Formula  Space group  Case  Functional  Result
hexagonal Ti5Ta(10-10)  P-62m  17.4 Å thick film  HSE  theoretical band gap 0.00 eV
tetragonal Y2Au2Pb  P4_2/mnm  -  vdW-DF3-opt2  density of states within about 0.4 eV of the Fermi level 0.515 states/eV per atom